| crystal | space group | system | method | remark | result | observed |
|---|---|---|---|---|---|---|
| ThRh₂ | P6₃/mmc, No. 194 | pressurized to 4.5 GPa | GGA-PBEsol | without LO-TO splitting | maximum zone-center phonon frequency (no LO-TO splitting) 165 cm⁻¹ | - |
| zinc-blende CdSe | - | -1% isotropic strain within the (001) plane | GGA-PBE | without LO-TO splitting | maximum zone-center phonon frequency (no LO-TO splitting) 161 cm⁻¹ | unstrained CdSe (zincblende, F-43m): zone-centre TO phonon 169 cm⁻¹ (300 K) |
| BaSnTi2O6 | P4/mmm | - | GW (G₀W₀@PBE) | - | calculated lowest direct band-gap energy E_dir 2.833 eV | - |
| Mn₆AlSn | P6̄m2, No. 187 | - | GGA-PBE | not the ground state | theoretical density 7.514 g/cm3; mean nearest-neighbour (NN) spacing 2.533 Å; cell length a 5.350 Å; c-axis length 4.237 Å; average nearest-neighbor distance at the 12-coordinate Al site 2.663 Å | - |
| In₃PAsSb | P3m1, No. 156 | - | GGA-PBEsol | - | E_form -0.12 eV atom⁻¹ | - |
| Cu₃TeS₃Cl | R3m, No. 160 | -1.6% isotropic strain within the (0001) plane | SevenNet-0 (machine-learned potential) | - | frequency of the lowest Γ-point optical mode (negative values denote imaginary frequencies) 46.53 cm⁻¹ | - |
| Sr₃Zr₂SnO₉ | P4/mmm, No. 123 | at the lattice parameters of Sr₃Ti₂SnO₉ | TPSS | - | m_h* (harmonic average over directions) 1.218 m0 | - |
| B2 AuZn | Pm-3m | - | optB86b-vdW | - | calculated energy gap 0.00 eV | band gap 0 eV (CsCl type, a metal, no gap) |